DFT results

[LDA] CoIrNi₂Si₈ (cobalt iridium nickel silicide) [C2/m, #12]: formation energy = -0.54 eV atom⁻¹
[GGA-PBEsol] Al2 As1 In2 N3 [Cm, #8]: formation energy = -0.44 eV atom⁻¹
[LDA] As1 Si1, two-dimensional (2D) nanosheet: formation energy = -0.01 eV atom⁻¹
[PET-OMAD-S (machine-learned potential)] Hg1 S4 Se2 Zn5 [Cm, #8]: formation energy = -0.66 eV atom⁻¹
[rSCAN] ordered Hf₀.₇₅Zr₀.₂₅STe [Cm, #8] (remark: doubtful: it includes the strain energy of another functional's geometry): formation energy = -1.37 eV atom⁻¹
[GGA-PBE] C2 Ge2 Si1 [Cm, #8]: formation energy = 0.76 eV atom⁻¹
[GGA-PBE] AgGaNBr [R3m] (remark: doubtful: it includes the strain energy of another functional's geometry): formation energy = -0.12 eV atom⁻¹
[GGA-PBEsol] ScInGa₂O₆ (scandium indium gallium oxide) [R3, #146]: formation energy = -2.25 eV atom⁻¹
[PBE+D3(BJ)] HgCd2S2Se [P3m1] (remark: doubtful: it includes the strain energy of another functional's geometry): formation energy = -0.51 eV atom⁻¹
[MACE-MPA-0 (machine-learned potential)] C1 Re2 Si1 Y1 [Cmcm, #63]: formation energy = -0.50 eV atom⁻¹
[r2SCAN+rVV10] TaW2ZrSe8 [Pmm2] (remark: doubtful: it includes the strain energy of another functional's geometry): formation energy = -0.81 eV atom⁻¹
[PET-MAD-S 1.6 (machine-learned potential)] ordered In₀.₅Al₀.₅Se, two-dimensional (2D) nanosheet: formation energy = -0.73 eV atom⁻¹
[PET-OMat-S (machine-learned potential)] As1 In3 P2 [Cm, #8]: formation energy = -0.22 eV atom⁻¹
[GGA-PBE] Au1 C2 Co1 Se2 [Pc, #7]: formation energy = 0.75 eV atom⁻¹
[r²SCAN] monoclinic BiSbO4 [C2/c] (remark: doubtful: it includes the strain energy of another functional's geometry): formation energy = -1.58 eV atom⁻¹
[PET-MAD-S 1.6 (machine-learned potential)] C1 Hf1 N2 Ti2 [P3m1, #156]: formation energy = -1.70 eV atom⁻¹
[GGA-PBE] ordered Ga₀.₆Al₀.₄P₀.₂Sb₀.₄As₀.₄ [Cm, #8]: formation energy = -0.29 eV atom⁻¹
[MACE-MPA-0 (machine-learned potential)] Cd6 S5 Se1 [P3m1, #156]: formation energy = -0.64 eV atom⁻¹
[PET-MAD-S 1.6 (machine-learned potential)] YInCl₂ (yttrium indium chloride) [R3m, #160] (remark: doubtful: it includes the strain energy of another functional's geometry): formation energy = -1.35 eV atom⁻¹
[PET-MAD-S 1.6 (machine-learned potential)] Pb1 Sb2 Te4 [R-3m, #166] (remark: doubtful: it includes the strain energy of another functional's geometry): formation energy = -0.24 eV atom⁻¹
[GGA-PBEsol] InGaAlN₃ (indium gallium aluminum nitride) [P2₁, #4]: formation energy = -0.71 eV atom⁻¹
[PBE+D3(BJ)] TaRhTe₄ (tantalum rhodium telluride) [Pmn2₁, #31]: formation energy = -0.40 eV atom⁻¹
[GGA-PBEsol] ZrCrRu2 [P4/mmm] (remark: doubtful: it includes the strain energy of another functional's geometry): formation energy = -0.06 eV atom⁻¹
[WC] ordered Ga₂.₅Al₀.₅N₂P [Cm, #8] (remark: doubtful: it includes the strain energy of another functional's geometry): formation energy = -0.40 eV atom⁻¹
[SCAN] C2 Si1 [P3m1, #156] (remark: doubtful: it includes the strain energy of another functional's geometry): formation energy = 0.23 eV atom⁻¹
[SevenNet-l3i5 (machine-learned potential)] C2 Si1 Zr1 [P3m1, #156]: formation energy = -0.05 eV atom⁻¹
[AM05] tetragonal HfO₂ (remark: doubtful: it includes the strain energy of another functional's geometry): formation energy = -3.54 eV atom⁻¹ [expt.: HfO2 (monoclinic, P21/c): formation enthalpy = -1144.7 kJ/mol (298 K)]
[PBEsol+D3(BJ)] ordered InAl₀.₅Ga₀.₅O₃ [R3, #146]: formation energy = -2.07 eV atom⁻¹
[GGA-PBE] ScVC₂ (scandium vanadium carbide) [R-3m, #166]: formation energy = -0.50 eV atom⁻¹
[GGA-PBEsol] alpha-PbO2-type SnO2 [Pbcn]: formation energy = -1.76 eV atom⁻¹ [expt.: SnO2 (tetragonal, P42/mnm): formation enthalpy = -581 kJ/mol (293 K)]
[GGA-PBEsol] intermetallic La₃Au₄Sn₄ [Immm, #71]: formation energy = -0.78 eV atom⁻¹
[rVV10] ordered InTe₀.₂₅Se₀.₅S₀.₂₅ [Cm, #8] (remark: doubtful: it includes the strain energy of another functional's geometry): formation energy = -0.43 eV atom⁻¹